Computed values

At the PBEsol on HSE06 geometries level, a niobium interstitial defect in Si-I (charge 0, spin 1/2, about C3v symmetry, nucleus: Si with 4 Si at 2.31 to 2.40 Å and 1 Nb at 2.52 Å, 2.52 Å from the atom with the most spin) (remark: sensitive to the k-mesh) shows a local spin population from Voronoi analysis of 0.024 electrons.